First-principles data

Within r²SCAN+rVV10, the reaction H2Se(g) → SeH* + H* (dissociative adsorption; SeH goes to the In atom and H to the P atom) at the two atoms of one dimer (bare In and bare P) on clean InP(001) (2×4) surface reconstructed with mixed dimers (cell area 2.77 nm²) is found to have a saddle-point distance R(Se···In) of the bond formed in the reaction of 2.84 Å, a saddle-point distance R(H···P) of the bond formed in the reaction of 1.89 Å, a TS bond length of the scissile Se-H bond of 1.67 Å and a lower bound on the imaginary barrier frequency ω‡ of 263 cm⁻¹.